Simulation summary

Task: estimate the r2SCAN+rVV10 result for Cu/Cu(111), single adatom at an A-type step with alternating Cu and Sb edge atoms (remark: the adatom is metastable, as it's lower once it enters or rearranges the surface; the added element's arrangement is assumed).
Answer: energy at the step's foot relative to the terrace -0.534 eV

Q: What does RPBE give for a single Rh adatom at an A step (with a square microfacet), with Ni in every second site of its edge, of Rh(111) (remark: the slab's magnetism may be an artefact; the added element's arrangement is assumed)?
A: The energy at the step's foot relative to the terrace is -0.954 eV.